First-principles data

[PBE+D3(BJ)] Zr3TaSe8 (P2/m), two-dimensional crystal, 1-layer slab: cleaving energy = 0.50 J m-2
[r²SCAN] ordered BaTi0.5Zr0.5O3 (P4/mmm) (remark: doubtful): average electron effective mass = 0.77 mₑ
[LDA] TaIrSi2(100) surface (Pmn21), 4.1 Å thin film (remark: doubtful: it includes the strain energy of another functional's geometry): surface energy γ = 1.73 J m-2
[PET-MAD-S 1.6 (machine-learned potential)] Th2AsP (P4/mmm): energy of mixing ΔE_mix (reference states: ThP and ThAs, both in space group Pm-3m) = 1.401 meV per atom
[optB88-vdW] GeSb (Fm-3m), (001) surface, 11.4 Å film: density of states N(E) averaged over approximately E_F ± 0.2 eV = 0.459 states/eV per atom
[r²SCAN] NbOSe (P63mc), two-dimensional crystal, 2-layer slab: density of states N(E) averaged over approximately E_F ± 0.2 eV = 1.204 states/eV per atom
[HSE06@PBE] 2H-Si0.5Ge0.5, neutral point defect Ar_i, cell size N_atoms = 36: calculated largest gap near E_F = 0.943 eV, calculated HOMO-LUMO gap = 0.943 eV; vs observed: Si0.5Ge0.5 (alloy, amorphous): optical gap = 1.43 eV (film, hydrogenated a-Si,Ge:H, about 50 at.% Ge, magnetron sputtered, Tauc plot)
[PBEsol] ordered AgGaTe0.5Se1.5 (Fmm2), point defect Mg_Ga, sublattice concentration 1/8: ΔE_sub = -0.84 eV